Computed values

optB88-vdW//rev-vdW-DF2 run on tetragonal Hf₂Zn in I4/mmm, No. 139 (remark: not checked against measurements) finished: enthalpy of formation at 298 K (harmonic approximation) = -0.175 eV atom⁻¹
ωB97M-V//ωB97X-D3(BJ) run on gas-phase dissociation HfF2(NMe2) → HfF2 + NMe2 (remark: not checked against measurements; the spin-orbit correction may lower a closed shell slightly too much) finished: ΔE_diss(0 K) = 3.80 eV
RPBE//r2SCAN+rVV10 run on α-cristobalite SiO2(101) with 4.9 Cl per nm², etch step (*O)3SiCl + HF(g) + HF(g) → (*O)3SiF + HCl(g) + HF(g) (HF replacing Cl, with a second HF as the proton's relay), 1.63 nm² cell (remark: not checked against measurements) finished: coadsorption energy E_coads of both reactant molecules (negative = bound) = 0.00 eV, reaction energy from separated reactants to separated products = -0.58 eV, reaction energy from separated reactants to adsorbed products = -0.52 eV, combined desorption energy of the two volatile products = -0.06 eV
ωB97M-V//ωB97X-D3(BJ) run on the gas-phase dissociative electron attachment e⁻ + P(O)H → PO⁻ + H (remark: not checked against measurements) finished: minimum energy thermochemically required for the reaction at 0 K = 1.76 eV
PBEsol run on cubic iron (Fe) in Im-3m, No. 229, cleavage along the (110) plane, cut across the 1.97 Å interlayer gap (remark: not checked against measurements) finished: Griffith work of fracture after relaxation in a 1×1 in-plane cell (both fracture surfaces together) = 5.88 J/m2, unrelaxed cleavage energy (total for both faces) = 5.89 J/m2, critical cleavage stress σc for rigid separation = 40.1 GPa, opening displacement at peak traction = 0.6 Å, unrelaxed cleavage energy per broken bond = 0.50 eV
LAK run on tetragonal LaCoGe₃ in I4mm, No. 107, DFT-r2SCAN optimised crystal structure finished: (ρ₀λ)_a, constant mean free path = 22.8 ×10⁻¹⁶ Ω m², product of bulk resistivity and electron mean free path for current along c, with constant mean free path = 17.6 ×10⁻¹⁶ Ω m², ρ·λ (constant-MFP model, with ρ taken as 3/Tr σ) = 20.7 ×10⁻¹⁶ Ω m²
r2SCAN+rVV10//rev-vdW-DF2 run on reaction MoF* → Mo* + F* on Mo/N-terminated β-Mo2N(001) (remark: the same calculation in rev-vdW-DF2 missed its lab check) finished: forward activation barrier from the adsorbed reactant = 1.08 eV
ωB97X-D3(BJ) run on gaseous GaI⁻, doublet, anion of: gallium monoiodide finished: d(Ga–I) = 2.734 Å